formula	space group	case	theory	result
V₇Ru	I4/mmm, #139	uniaxial [001] strain of -3%	r²SCAN	density of electronic states g(E) within roughly 0.2 eV on either side of the Fermi level 1.008 states/eV per atom; E_strained − E_unstrained 8.586 meV atom⁻¹; applied uniaxial stress (σ > 0 for tension) -7.117 GPa
HfNiGa	P-62m	+3% biaxial strain in the (0001) plane, other dimensions held	GGA-PBEsol	density of electronic states g(E) within roughly 0.2 eV on either side of the Fermi level 0.363 states/eV per atom; E_strained − E_unstrained 28.75 meV atom⁻¹; average in-plane normal stress (+ tensile, − compressive) 9.711 GPa
VPt₄Si₅	P3m1, #156	(0001) in-plane biaxial strain of +2.4%	SCAN+rVV10	density of electronic states g(E) within roughly 0.2 eV on either side of the Fermi level 0.319 states/eV per atom; E_strained − E_unstrained 18.75 meV atom⁻¹; average in-plane normal stress (+ tensile, − compressive) 8.049 GPa
TaMoSi2C4	P3m1	-	GGA-PBEsol	density of electronic states g(E) within roughly 0.2 eV on either side of the Fermi level 0.423 states/eV per atom; Voigt–Reuss–Hill shear modulus 81.97 GPa; VRH Young's modulus 218.1 GPa; stiffness matrix element C11 372.7 GPa; stiffness matrix element C12 131.7 GPa; stiffness matrix element C13 129.7 GPa